DFT results

We ran r2SCAN on niobium pentafluoride (space group C2/m) and found that its atomisation energy per atom is 5.14 eV per atom.
When zinc tungstate (space group P2/c) is calculated with vdW-DF2, the bulk modulus B0 is 122 GPa. Experimentally, it has a bulk modulus of 145 GPa (wolframite).